Computed values

BAs (boron monoarsenide) (F-43m), pulled along [100] under a steady isostatic pressure of 4 GPa, otherwise free to deform, stress and strain zeroed after pressurization
functional: r²SCAN
strain enthalpy (at 30% tensile strain): 854.4 meV/atom
strain enthalpy (at 32.5% tensile strain): 970.3 meV/atom
strain enthalpy (at 35% tensile strain): 1085.4 meV/atom
strain enthalpy (at 37.5% tensile strain): 1196.9 meV/atom

SiC (carborundum) (F-43m), pulled along [100] under a steady isostatic pressure of 8 GPa, otherwise free to deform, stress and strain zeroed after pressurization
functional: r²SCAN
strain enthalpy (at 30% tensile strain): 1031.2 meV/atom
strain enthalpy (at 32.5% tensile strain): 1192.3 meV/atom
strain enthalpy (at 35% tensile strain): 1356.4 meV/atom
strain enthalpy (at 37.5% tensile strain): 1519.1 meV/atom
strain enthalpy (at 40% tensile strain): 1675.8 meV/atom

NbN (niobium(III) nitride) (Fm-3m), sheared along [1-10] on (110) with all other stress components relaxed to a constant 2 GPa hydrostatic tension, stress and strain in excess of their hydrostatic values
functional: r²SCAN
remark: in r2SCAN the structure is unstable, or nearly so, even before it's strained
strain enthalpy (at 21% shear strain): 254.2 meV/atom

PtAl2 (platinum dialuminide) (Fm-3m), fluorite structure, [100] tension at a constant hydrostatic pressure of 4 GPa, other stress components relaxed, stress and strain relative to the hydrostatic state
functional: r²SCAN
remark: past the first instability in r2SCAN
strain enthalpy (at 55% tensile strain): 1113.5 meV/atom
strain enthalpy (at 57.5% tensile strain): 1197.8 meV/atom
strain enthalpy (at 60% tensile strain): 1281.1 meV/atom
strain enthalpy (at 62.5% tensile strain): 1362.8 meV/atom